Simulation summary

At the r2SCAN level, Si at the Σ5 (001) twist grain boundary in fcc Cu (substituting on the most compressed Cu site, one solute atom per 0.64 nm²) (remark: this method missed its lab check) shows a segregation energy from a substitutional site in bulk Cu (negative if bound) of 0.01 eV.